{"compound": "Al3PAsSb", "space_group": "Imm2, no. 44", "method": "GGA-PBEsol", "remark": "doubtful", "static k value": 12.2}
{"compound": "rock-salt SnSe", "space_group": "Fm-3m", "system": "+1.5% uniaxial strain along [001]", "method": "DFT-LDA", "min. optical phonon freq. at Γ (imag. as negative) [cm-1]": 15.43}
{"compound": "GeSe", "system": "sheet, +1% biaxial strain in its plane", "method": "GGA-PBEsol", "min. optical phonon freq. at Γ (imag. as negative) [cm-1]": 70.98}
{"compound": "Ba2ZrPbO6", "space_group": "Fm-3m, no. 225", "system": "-0.75% biaxial strain in the (111) plane", "method": "r²SCAN", "CBM effective mass [m_e]": 0.37}
{"compound": "Zr3PtS8", "space_group": "R-3m, no. 166", "system": "-3% biaxial strain in the (11-20) plane", "method": "PET-OMat-S (machine-learned potential)", "atomic volume [Å³/atom]": 21.7}
{"compound": "Fe6CoNi", "space_group": "P4/mmm", "method": "EAM (force field)", "bulk modulus B [GPa]": 169}
{"compound": "CoCu", "space_group": "R-3m, no. 166", "method": "MEAM (force field)", "remark": "without LO-TO splitting", "highest phonon wavenumber at q = 0 (without LO–TO splitting) [cm-1]": 231}
{"compound": "Mg2SiO4", "space_group": "Pbam", "system": "at 7.5 GPa", "method": "r²SCAN", "density [g/cm3]": 3.948, "mean nearest-neighbour distance [Å]": 1.847, "shortest interatomic distance involving Mg [Å]": 2.022, "lab value": "Mg2SiO4 (forsterite, Pnma) at ambient pressure: density = 3.2 g/cm³"}
{"compound": "Ti2NbCo8Cu", "space_group": "Pmm2, no. 25", "method": "r²SCAN", "atomic volume [Å³/atom]": 11.7}
{"compound": "RbPbI2Br", "space_group": "P4/mmm, no. 123", "system": "at 1 GPa", "method": "PBE+D3", "computed minimum vertical band gap [eV]": 0.967}
{"compound": "ordered Ba0.5Sr0.5HfO3", "space_group": "Pmm2, no. 25", "system": "+3.6% uniaxial strain along [001]", "method": "PBE0@PBE", "computed minimum vertical band gap [eV]": 6.037}
{"compound": "CdMnO2", "space_group": "R-3m, no. 166", "system": "at 10 GPa", "method": "DFT-LDA", "average vF [10⁵ m/s]": 2.385, "highest spin magnetic moment among all atomic sites [μB]": 4.324}
{"compound": "TiWSi4", "space_group": "Amm2, no. 38", "system": "-1.2% uniaxial strain along [001]", "method": "GGA-PBEsol", "atomic volume [Å³/atom]": 13.7}
{"compound": "AgCuTa2O6", "space_group": "R32, no. 155", "method": "HSE", "computed minimum vertical band gap [eV]": 2.103}
{"compound": "ordered CrW0.5Mo0.5N2", "space_group": "Pmm2, no. 25", "system": "+1.5% biaxial strain in the (001) plane, other dimensions held", "method": "GGA-PBE", "net magnetic moment μ [μB/atom]": 0.36}
{"compound": "Pd3NiSb12", "space_group": "R-3, no. 148", "method": "GGA-PBE", "formation energy from the elements [eV atom⁻¹]": -0.23}